Simulation summary

## TiN on eight Al–N bilayers on GaN at a strain of −2.4%, with In incorporated in channel plane 3
DFT (PBEsol) results
remark: planes in order from the GaN
sheet carrier concentration: 15.4 10¹²/cm²
minimum nitride-plane buckling Δz_min: 0.60 Å
2DEG depth: 5.78 Å
subband splitting ΔE: 1.17 eV

## Nb2LaN4 in C2/m
DFT (r2SCAN) results
ρ: 6.28 g/cc
formation energy ΔEcp relative to the most competing phases: 85 meV per atom
atomisation energy per atom: 6.41 eV per atom
density of states at the Fermi energy: 0.30 per eV per atom

## Rb4CdO3 in C2/c
DFT (r2SCAN) results
ρ: 4.25 g/cc
formation energy ΔEcp relative to the most competing phases: 9 meV per atom
atomisation energy per atom: 2.77 eV per atom

## BiHgK in P63/mmc
r²SCAN+rVV10 results
enthalpy of formation: -0.36 eV per atom

## Cu2Pd2CsAs2 in P63/mmc
DFT (r2SCAN) results
enthalpy of formation: -0.29 eV per atom

## CoGdP2(001) slab in P4/nmm
learned potential, on a structure that it relaxed and DFT didn't results
E_ads(C) from an ML potential on its own relaxed geometry without DFT relaxation: 3.39 eV
CH3 adsorption energy from a machine learning potential (structure relaxed with that potential, not DFT): 1.36 eV
machine-learning force field (MLFF) ΔE_ads(C) − ΔE_ads(CH3) after MLFF relaxation with no DFT refinement: 2.03 eV

## InCu2Yb2 in P4/mbm
DFT (r2SCAN) results
enthalpy of formation: -0.36 eV per atom

## cubic NiGdSb(100) slab
learned potential, on a structure that it relaxed and DFT didn't results
E_ads(H) (MLIP relaxation and energy): -0.27 eV
E_ads(N) (MLIP relaxation and energy): 0.54 eV
E_ads(H) − E_ads(N) (MLIP relaxation and energies): -0.81 eV

## GaZnRh(010) slab in Fdd2
RPBE results
carbon adsorption energy calculated with the RPBE functional: 2.97 eV
CH3 adsorption energy using the revised PBE functional of Hammer, Hansen and Nørskov: 0.93 eV
C adsorption energy minus CH3 adsorption energy (RPBE): 2.04 eV

## Ru2Y(111) slab in Fd-3m
RPBE results
nitrogen adsorption energy calculated with the RPBE functional: -0.86 eV

## InZnIO6(10-10) slab in P321
r²SCAN+rVV10 results
semilocal IP: 8.46 eV
semi-local DFT electron affinity (EA): 6.39 eV

## ScGa3N4 in Pmn21
DFT (r2SCAN) results
calculated Eg: 3.00 eV

## 35 nm of Si with 4×10²⁰ cm⁻³ P on 5×10¹⁸ cm⁻³ Ga, after 0.001 s at 1180 °C
r²SCAN solubility by mass action in a pair-diffusion simulation results
active dopant concentration at the surface: 26.3 10¹⁹ cm⁻³

## pyrochroite Mn(OH)2 in P-3m1
r²SCAN+rVV10 results
enthalpy of formation: -1.42 eV per atom
experimental value: formation enthalpy = -695.4 kJ/mol (298 K, precipitate)

## YTmBC2 in I4mm
DFT (r2SCAN) results
average volume per atom: 14.1 Å³/atom

## AlAuI4 in I-4
r²SCAN+rVV10 results
net magnetic moment μ: 0.00 Bohr magnetons per atom